Calculated properties

Rh5Pt2 [I4/mmm], (100) surface, 4.0 Å film by DFT-HSE06 → work function 4.43 eV
Sr$_{2}$Au$_{2}$Al intermetallic [Fdd2] by DFT-r2SCAN → volume 26.7 Å³ per atom
Ca$_{4}$YSe$_{5}$ (calcium yttrium selenide) [I4/mmm], (001) surface plane, 14.6 Å thick film by DFT-PBEsol → density of states within about 0.2 eV of the Fermi level 0.159 states/eV per atom
Na$_{3}$InCl$_{6}$ (sodium indium chloride) [R-3], $\mathrm{Br_{Cl}}$, 1 in every 18 substituted by SCAN → calculated widest gap near the Fermi level 3.906 eV, calculated gap between filled and empty levels 3.906 eV
ScCuSe$_{2}$ (scandium copper selenide) [C2/m] by r2SCAN+SOC (remark: doubtful: it includes the strain energy of another functional's geometry) → energy of formation -1.30 eV per atom
MgAl2O4 [I41/amd], W substituting for Mg, 1 in 4 by r2SCAN+SOC → net spin moment of the cell 3.918 μB, largest spin moment on one atom 2.693 μB, largest orbital moment on one atom, in size 0.292 μB
Y$_{3}$MnAl$_{3}$SiGe [P-6] by DFT-r2SCAN (remark: doubtful) → longitudinal speed of sound in a polycrystal 6.157 km/s, transverse speed of sound in a polycrystal 3.827 km/s, elastic Debye temperature 466.4 K
Zr6C2N [P42/mnm], (110) surface, 7.7 Å film by DFT-r2SCAN → work function 3.31 eV
Li$_{2}$CaI$_{4}$ (lithium calcium iodide) [C2/m], (110) surface plane, 13.0 Å thick film by DFT-r2SCAN → calculated smallest direct gap 4.342 eV
disodium diselenide (NaSe) [P6$_{3}$/mmc], $\mathrm{Cl_{Se}}$, 1 in every 16 substituted by r2SCAN+D4 (remark: doubtful: it includes the strain energy of another functional's geometry) → substitution energy -1.05 eV
VCl2I [Amm2], neutral I-on-Cl antisite (site 2 of 3), 32-atom cell, from the pure elements by SevenNet-0 (machine-learned potential) (remark: doubtful: it includes the strain energy of another functional's geometry) → defect formation energy 1.16 eV
chalcopyrite copper gallium ditelluride, $\mathrm{Zn_{Cu}}$, 1 in every 10 substituted by DFT-r2SCAN → lattice constant a 6.057 Å, lattice constant c 12.11 Å, mean distance from the doped site to its 4 nearest neighbours 2.652 Å, change in volume per atom 1.595 %
MoVPt$_{2}$Se$_{8}$ (molybdenum vanadium platinum selenide) [P2], $\mathrm{Va_{Pt}}^{0}$ (site 1 of 2), supercell of 24 atoms by r2SCAN+rVV10 → mean outward shift of the defect site's first shell of neighbours -0.039 Å, largest shift of a host atom 0.438 Å
Ag$_{2}$GeS$_{3}$ [Cc], (010) surface plane, 6.0 Å thick film by MACE-MPA-0 (machine-learned potential) → surface energy 0.30 J/m²
Sr2Ag3ZnAl4 [C222], In substituting for Ag (4-fold site), 1 in 9 by N12 → substitution energy -0.16 eV
ZrRhAs (zirconium rhodium arsenide) [P31m], $\mathrm{As_{Rh}}^{0}$, 27-atom cell, μ$_{i}$ = μ$_{i}$(pure element) by DFT-HSE06 (remark: doubtful: it includes the strain energy of another functional's geometry) → defect formation energy 2.69 eV
K$_{2}$CdGeO$_{4}$ [I-4], $\mathrm{Pb_{Ge}}$, 1 in every 4 substituted by DFT-r2SCAN → calculated widest gap near the Fermi level 2.225 eV, calculated gap between filled and empty levels 2.225 eV
calcium pyroniobate (Ca$_{2}$Nb$_{2}$O$_{7}$) [Fd-3m], $\mathrm{Y_{Ca}}$, 1 in every 8 substituted by DFT-r2SCAN → substitution energy -1.21 eV
BaIrRhB2 [I-4m2], (100) surface, 3.9 Å film by DFT-HSE06 → work function 4.32 eV
AgSnInSe3 [Cmcm], (010) surface, 13.4 Å film by HISS → calculated band gap 1.90 eV
titanium monosilicide (TiSi) [Cmmm], (010) surface plane, 10.3 Å thick film by DFT-PBEsol → surface energy 1.40 J/m²
MgSbSe2I [C2/m] by EV93 → calculated band gap 1.55 eV
BaLaFeO$_{4}$ (barium lanthanum iron oxide) [I4mm], (100) surface plane, 7.5 Å thick film by DFT-r2SCAN → surface energy 0.90 J/m²
Ba$_{3}$SrNb$_{2}$O$_{9}$ (barium strontium niobium oxide) [P-3m1], $\mathrm{Lu_{Nb}}$, 1 in every 4 substituted by DFT-HSE06 → lattice constant a 5.958 Å, lattice constant c 7.875 Å, mean distance from the doped site to its 3 nearest neighbours 2.151 Å, change in volume per atom 3.264 %